Simulation summary

* the gas-phase reaction Ni(Me-amd)2 → Ni(CH3NCNCH3)(Me-amd) + CH3, Me-amd: N,N'-dimethylacetamidinate: a collision-limit estimate on ωB97M-V//PBE0-D3(BJ) with Lindemann falloff (remark: not checked against measurements) decadic logarithm of the maximum rate coefficient in s⁻¹ at 300 °C in 100 Pa of N2 -10.7
* gas-phase reaction AlH2(dmap) → AlH(dmap) + H, dmap: 1-dimethylamino-2-propoxide: a collision-limit estimate on PBE0-D3(BJ) with Lindemann falloff (remark: not checked against measurements) decadic logarithm of the maximum rate coefficient in s⁻¹ at 300 °C in 100 Pa of N2 -15.2
* gas-phase reaction HN(CH3)2 → CH3NH + CH3: a collision-limit estimate on PBE0-D3(BJ) with Lindemann falloff (remark: not checked against measurements) decadic logarithm of the maximum rate coefficient in s⁻¹ at 300 °C in 100 Pa of N2 -11.6
* gas-phase reaction TaCl4 → TaCl3 + Cl: a collision-limit estimate on PBE0-D3(BJ) with Lindemann falloff (remark: not checked against measurements; a ground state's spin is unsure) decadic logarithm of the maximum rate coefficient in s⁻¹ at 300 °C in 100 Pa of N2 -23.0
* gas-phase reaction Sc(Me-amd)3 → Sc(Me-amd)2(CH3) + CH3NCNCH3, Me-amd: N,N'-dimethylacetamidinate: transition-state theory on ωB97M-V//PBE0-D3(BJ) with Lindemann falloff (remark: this method missed its lab check on main-group rates; the saddle lies below the separated products; a bond opens before this saddle, over an unknown barrier) decadic logarithm of the maximum rate coefficient in s⁻¹ at 300 °C in 100 Pa of N2 -9.4
* gas-phase reaction HfCl3 → HfCl2 + Cl: a collision-limit estimate on ωB97M(2)//PBE0-D3(BJ) with Lindemann falloff (remark: not checked against measurements) decadic logarithm of the maximum rate coefficient in s⁻¹ at 300 °C in 100 Pa of N2 -31.1
* the gas-phase reaction MoOF → MoF + O: a collision-limit estimate on CCSD(T)//PBE0-D3(BJ) with Lindemann falloff (remark: not checked against measurements) decadic logarithm of the maximum rate coefficient in s⁻¹ at 300 °C in 100 Pa of N2 -47.9
* gas-phase reaction cyclo[C(O)CH2CHCHCHCHCHCH] → cyclo[C(O)CHCHCHCHCHCHCH] + H: a collision-limit estimate on ωB97M-V//PBE0-D3(BJ) with Lindemann falloff (remark: not checked against measurements; a species has a lower, rearranged form) decadic logarithm of the maximum rate coefficient in s⁻¹ at 300 °C in 100 Pa of N2 -16.9
* the gas-phase reaction IrCl(CO)3 → Ir(CO)3 + Cl: a collision-limit estimate on r2SCAN-D4//PBE0-D3(BJ) with Lindemann falloff (remark: not checked against measurements) decadic logarithm of the maximum rate coefficient in s⁻¹ at 300 °C in 100 Pa of N2 -17.3
* the gas-phase reaction cod → cyclo[CH2CH2CHCHCH2CHCHCH] + H, cod: 1,5-cyclooctadiene: a collision-limit estimate on ωB97M(2)//PBE0-D3(BJ) with Lindemann falloff (remark: not checked against measurements) decadic logarithm of the maximum rate coefficient in s⁻¹ at 300 °C in 100 Pa of N2 -15.5
* gas-phase reaction Ir(cod)Cp → Ir(cod) + Cp, cod: 1,5-cyclooctadiene: a collision-limit estimate on PBE0-D3(BJ) with Lindemann falloff (remark: not checked against measurements) decadic logarithm of the maximum rate coefficient in s⁻¹ at 300 °C in 100 Pa of N2 -21.8
* gas-phase reaction Ni(CO)4 → Ni(CO)3 + CO: a collision-limit estimate on r2SCAN-D4//PBE0-D3(BJ) with Lindemann falloff (remark: not checked against measurements) decadic logarithm of the maximum rate coefficient in s⁻¹ at 300 °C in 100 Pa of N2 3.6
* the gas-phase reaction Rh(cod)Cp → RhCp + cod, cod: 1,5-cyclooctadiene: a collision-limit estimate on PBE0-D3(BJ) with Lindemann falloff (remark: not checked against measurements; the products need a change of spin) decadic logarithm of the maximum rate coefficient in s⁻¹ at 300 °C in 100 Pa of N2 -11.9
* gas-phase reaction CH3N(CH3)CHCH2 → CH3N(CH2)CHCH2 + H: a collision-limit estimate on r2SCAN-D4//PBE0-D3(BJ) with Lindemann falloff (remark: not checked against measurements) decadic logarithm of the maximum rate coefficient in s⁻¹ at 300 °C in 100 Pa of N2 -15.6
* gas-phase reaction Mo(CH2CHCH2)4 → Mo(CH2CHCH2)3 + CH2CHCH2: a collision-limit estimate on ωB97M-V//PBE0-D3(BJ) with Lindemann falloff (remark: not checked against measurements; unsure, as CCSD(T) disagrees) decadic logarithm of the maximum rate coefficient in s⁻¹ at 300 °C in 100 Pa of N2 4.2
* gas-phase reaction Al(C2H5)I2 → AlI2 + C2H5: a collision-limit estimate on CCSD(T)//PBE0-D3(BJ) with Lindemann falloff (remark: not checked against measurements) decadic logarithm of the maximum rate coefficient in s⁻¹ at 300 °C in 100 Pa of N2 -9.2
* gas-phase reaction Ni(tmeda)Cl2 → Ni(CH3N(CH2)CH2CH2N(CH3)CH3)Cl + HCl, tmeda: tetramethylethylenediamine: transition-state theory on ωB97M(2)//PBE0-D3(BJ) with Lindemann falloff (remark: the same calculation in ωB97M-V missed its lab check on main-group rates; the saddle lies below the separated products; a ground state's spin is unsure; a bond opens before this saddle, over an unknown barrier) decadic logarithm of the maximum rate coefficient in s⁻¹ at 300 °C in 100 Pa of N2 -5.9
* gas-phase reaction Al(hfac)Cl2 → AlCl2 + hfac, hfac: hexafluoroacetylacetonate: a collision-limit estimate on PBE0-D3(BJ) with Lindemann falloff (remark: not checked against measurements) decadic logarithm of the maximum rate coefficient in s⁻¹ at 300 °C in 100 Pa of N2 -29.5
* gas-phase reaction Al(EtCp)I2 → Al(cyclo[C(CH2)CHCHCHCH])I2 + CH3: a collision-limit estimate on CCSD(T)//PBE0-D3(BJ) with Lindemann falloff (remark: not checked against measurements) decadic logarithm of the maximum rate coefficient in s⁻¹ at 300 °C in 100 Pa of N2 -11.2
* the gas-phase reaction Al(N(CH3)2)(C2H5)2 → Al(C2H5)2 + N(CH3)2: a collision-limit estimate on r2SCAN-D4//PBE0-D3(BJ) with Lindemann falloff (remark: not checked against measurements) decadic logarithm of the maximum rate coefficient in s⁻¹ at 300 °C in 100 Pa of N2 -13.4
* gas-phase reaction SiCl2(CH3)2 → SiCl2(CH2)(CH3) + H: a collision-limit estimate on ωB97M(2)//PBE0-D3(BJ) with Lindemann falloff (remark: not checked against measurements) decadic logarithm of the maximum rate coefficient in s⁻¹ at 300 °C in 100 Pa of N2 -21.6
* gas-phase reaction Al(CH2CHCH2)Cl2 → AlHCl2 + CH2CCH2: transition-state theory on ωB97M-V//PBE0-D3(BJ) with Lindemann falloff (remark: this method missed its lab check on main-group rates; a bond opens before this saddle, over an unknown barrier) decadic logarithm of the maximum rate coefficient in s⁻¹ at 300 °C in 100 Pa of N2 -4.8
* gas-phase reaction CH2NCCH → CH2N + CHC: a collision-limit estimate on PBE0-D3(BJ) with Lindemann falloff (remark: not checked against measurements) decadic logarithm of the maximum rate coefficient in s⁻¹ at 300 °C in 100 Pa of N2 -24.0
* gas-phase reaction MoOI4 → MoOI3 + I: a collision-limit estimate on PBE0-D3(BJ) with Lindemann falloff (remark: not checked against measurements) decadic logarithm of the maximum rate coefficient in s⁻¹ at 300 °C in 100 Pa of N2 5.0
* gas-phase reaction CHCCHCCCHCHO → CHCCHCCCHCO + H: a collision-limit estimate on CCSD(T)//PBE0-D3(BJ) with Lindemann falloff (remark: not checked against measurements) decadic logarithm of the maximum rate coefficient in s⁻¹ at 300 °C in 100 Pa of N2 -11.8
* gas-phase reaction Al(MeCp)(CH3)2 → Al(MeCp)(CH3) + CH3: a collision-limit estimate on ωB97M-V//PBE0-D3(BJ) with Lindemann falloff (remark: not checked against measurements) decadic logarithm of the maximum rate coefficient in s⁻¹ at 300 °C in 100 Pa of N2 -11.7
* gas-phase reaction Rh(Me-amd)(CO)2 → Rh(CO)2 + Me-amd, Me-amd: N,N'-dimethylacetamidinate: a collision-limit estimate on r2SCAN-D4//PBE0-D3(BJ) with Lindemann falloff (remark: not checked against measurements) decadic logarithm of the maximum rate coefficient in s⁻¹ at 300 °C in 100 Pa of N2 -13.3
* gas-phase reaction WOBr3 → WOBr2 + Br: a collision-limit estimate on CCSD(T)//PBE0-D3(BJ) with Lindemann falloff (remark: not checked against measurements; a ground state's spin is unsure) decadic logarithm of the maximum rate coefficient in s⁻¹ at 300 °C in 100 Pa of N2 -11.7
* gas-phase reaction C2H4 → CH2CH + H: a collision-limit estimate on ωB97M(2)//PBE0-D3(BJ) with Lindemann falloff (remark: not checked against measurements) decadic logarithm of the maximum rate coefficient in s⁻¹ at 300 °C in 100 Pa of N2 -27.0
* the gas-phase reaction SiI4 → SiI3 + I: a collision-limit estimate on CCSD(T)//PBE0-D3(BJ) with Lindemann falloff (remark: not checked against measurements) decadic logarithm of the maximum rate coefficient in s⁻¹ at 300 °C in 100 Pa of N2 -9.0
* gas-phase reaction Mo((CH3)3CN)2(N(CH3)2)2 → Mo((CH3)3CN)(N(CH3)2)2 + (CH3)3CN: a collision-limit estimate on ωB97M(2)//PBE0-D3(BJ) with Lindemann falloff (remark: not checked against measurements; a ground state's spin is unsure; a species has a lower, rearranged form; the products need a change of spin) decadic logarithm of the maximum rate coefficient in s⁻¹ at 300 °C in 100 Pa of N2 -23.9
* gas-phase reaction Ru(CH2CHCH2)2(cod) → RuH(CH2CHCH2)(cod) + CH2CCH2, cod: 1,5-cyclooctadiene: transition-state theory on CCSD(T)//ωB97M-V with Lindemann falloff (remark: the same calculation in ωB97M-V missed its lab check on main-group rates; the saddle lies below the separated products; a bond opens before this saddle, over an unknown barrier) decadic logarithm of the maximum rate coefficient in s⁻¹ at 300 °C in 100 Pa of N2 -1.5